First-principles data

Si(100)-2×1 with the dangling bond of every dimer atom saturated by one H, etch step (*Si)2(*SiH)Si(OCH3) + HCl(g) → (*Si)2SiCl(OCH3) + *SiH2 (HCl breaking the Si-Si dimer bond), cell area 1.18 nm²
functional: transition-state theory on HSE06-D3(BJ)//r2SCAN+rVV10
remark: r2SCAN+rVV10 missed its lab check on barriers
log10 of the rate of crossing the barrier in s⁻¹ (from the gas at 1 Torr, per free site, 25 °C): -14.4
log10 of the rate of crossing the barrier in s⁻¹ (from the gas at 1 Torr, per free site, 250 °C): -6.9
log10 of the rate of crossing the barrier in s⁻¹ (from the gas at 1 Torr, per free site, 600 °C): -2.8
log10 of the rate constant of crossing the barrier in s⁻¹ (from the adsorbed state, 25 °C): -10.6
log10 of the rate constant of crossing the barrier in s⁻¹ (from the adsorbed state, 250 °C): -0.6
log10 of the rate constant of crossing the barrier in s⁻¹ (from the adsorbed state, 600 °C): 4.7

amorphous SiO2 bearing 1.4 free OH groups per nm², ligand transfer O* + SOBr2 → O-SOBr* + Br*, which hands Br to a top Si atom (originally bonded to 4 O), 1.45 nm² supercell
functional: transition-state theory on r2SCAN+rVV10
remark: not checked against measurements; a lower path may exist; one patch of a glass that a learned potential made; the barrier may be largely the molecule's release from another site; the site is in a strained three-membered ring; the surface is metastable, as it has a lower form
log10 of the rate of crossing the barrier in s⁻¹ (from the gas at 1 Torr, per free site, 150 °C): -12.1
log10 of the rate of crossing the barrier in s⁻¹ (from the gas at 1 Torr, per free site, 250 °C): -9.8
log10 of the rate of crossing the barrier in s⁻¹ (from the gas at 1 Torr, per free site, 350 °C): -8.3
log10 of the rate constant of crossing the barrier in s⁻¹ (from the adsorbed state, 150 °C): -7.4
log10 of the rate constant of crossing the barrier in s⁻¹ (from the adsorbed state, 250 °C): -3.5
log10 of the rate constant of crossing the barrier in s⁻¹ (from the adsorbed state, 350 °C): -0.8

Ge(111), with one H on each top Ge atom, etch step (*Ge)SiH3 + HCl(g) → *GeH + SiH3Cl(g) (HCl breaking the last Si-Ge back bond), 1.25 nm² cell
functional: transition-state theory on r2SCAN+rVV10
remark: this method missed its lab check on barriers
log10 of the rate of crossing the barrier in s⁻¹ (from the gas at 1 Torr, per free site, 25 °C): -17.6
log10 of the rate of crossing the barrier in s⁻¹ (from the gas at 1 Torr, per free site, 250 °C): -9.1
log10 of the rate of crossing the barrier in s⁻¹ (from the gas at 1 Torr, per free site, 600 °C): -4.5
log10 of the rate constant of crossing the barrier in s⁻¹ (from the adsorbed state, 25 °C): -10.7